Simulation summary

## Ba1 Be1 Ca1 Sb2 (Cmc2$_1$), pressure: 0.5 GPa
r2SCANh+SOC results
theoretical minimum direct band gap: 0.909 eV

## F5 P1 (P6$_3$/mmc), pressure: 1 GPa
LDA results
theoretical minimum direct band gap: 7.282 eV